crystal	symmetry	system	theory	remark	result
Ag8Sn3	C2/m	(100) surface, 9.1 Å film	HISS	-	work function 4.24 eV
NbMoCoAl9	P312	neutral niobium-on-aluminum antisite defect (Nb_Al) (site 1 of 4), periodic cell with 36 atoms	MS0	-	density of states within about 0.4 eV of the Fermi level 0.490 states/eV per atom; spin polarisation near the Fermi level 9.33 %; largest spin moment on one atom 1.364 μB
V3B2	P4/mbm	zinc at the vanadium position (Zn_V) (12-fold site), 1 of 18 replaced	LDA	-	density of states within about 0.4 eV of the Fermi level 0.430 states/eV per atom
BaRh2Ge2	I4/mmm	(101) surface, 3.9 Å film	LDA	doubtful: it includes the strain energy of another functional's geometry	surface energy 1.38 J/m²
TiPt12Sn3	P4/mmm	-	r²SCAN	-	density of states within about 0.4 eV of the Fermi level 0.336 states/eV per atom
Ba2Cd2Sb3	C2/m	neutral Ba vacancy (10-fold site), 28-atom cell	r²SCAN	-	mean outward shift of the defect site's first shell of neighbours -0.011 Å; largest shift of a host atom 0.153 Å
MgAl2O4	Cmcm	nickel at the magnesium position (Ni_Mg), 1 of 6 replaced	HSE	-	calculated widest gap near the Fermi level 4.839 eV; calculated gap between filled and empty levels 4.839 eV; net spin moment of the cell 2 μB; largest spin moment on one atom 1.714 μB
In4Al3Sb7	Imm2	lead at the indium position (Pb_In) (site 2 of 2), 1 of 8 replaced	r2SCAN+rVV10+SOC	doubtful: it includes the strain energy of another functional's geometry	substitution energy 1.22 eV
BaSc2S3	P-3m1	(11-20) surface, 3.8 Å film	HSE	-	work function 2.07 eV
(100)-oriented CoNi4 surface	C2/m	10.6 Å thick film	MEAM (force field)	-	surface energy 1.96 J/m²
Ga2AlNP2	I-4m2	-	HSE	-	calculated band gap 1.45 eV
Pd3Au2Al	Cmmm	-	r²SCAN	-	volume 15.6 Å³ per atom
MgPb2Sn2S5	R3m	(11-20) surface, 6.0 Å film	r2SCAN+SOC	doubtful: it includes the strain energy of another functional's geometry	surface energy 0.43 J/m²
Zn2In3AlO8	R-3m	neutral vacancy on the oxygen sublattice (V_O) (next to 3 In and 1 Zn), vs. pure elements, 28 atoms/cell	r²SCAN	-	defect formation energy 4.39 eV
CsSnF2Br	Cm	(010) surface, 3.6 Å film	GGA-PBEsol	-	surface energy 0.12 J/m²
(010)-oriented LaSb2 surface	P21/c	7.3 Å thick film	r²SCAN	doubtful: it includes the strain energy of another functional's geometry	surface energy 0.66 J/m²
(11-20)-oriented CoPtCu4 surface	P-3m1	7.8 Å thick film	r²SCAN	-	mean distance to the nearest neighbour 2.447 Å; distance between the film's outermost nuclei 6.795 Å; shortest distance between two atoms 2.269 Å
(11-20)-oriented Nb4NiInC2 surface	P-6m2	7.8 Å thick film	r2SCAN+rVV10	-	work function 3.65 eV
(010)-oriented Ca2VO4 surface	Pbam	9.2 Å thick film	HSE	-	mean distance to the nearest neighbour 2.008 Å; distance between the film's outermost nuclei 7.902 Å; shortest distance between two atoms 1.797 Å
Rb2LiGaF6	R-3m	-	r2SCAN+D4	-	calculated widest gap near the Fermi level 7.522 eV; calculated gap between filled and empty levels 7.522 eV
ScZnIn2	Cmcm	-	GGA-PBEsol	-	energy of formation -0.31 eV per atom
SrPdP	P63/mmc	-	r²SCAN	-	lattice constant a 4.134 Å; lattice constant c 8.936 Å; density 5.652 g/cm³; mean distance to the nearest neighbour 2.681 Å; shortest distance between two atoms 2.387 Å
(100)-oriented TaNb2W2Mo surface	Cmmm	9.6 Å thick film	HSE	-	density of states within about 0.2 eV of the Fermi level 0.924 states/eV per atom
MgSc2Sn2	P4/mbm	-	OFR2	doubtful: it includes the strain energy of another functional's geometry	energy of formation -0.54 eV per atom